First-principles data

Within r²SCAN+rVV10, orthorhombic Cr2S2IBr (Pmm2) (T = 300 K) is found to have a median mean free path of heat carriers of 30 nm, a median phonon group velocity (heat-carrying modes) of 2.3 km/s and a median relaxation time τ of the heat carriers of 15 ps.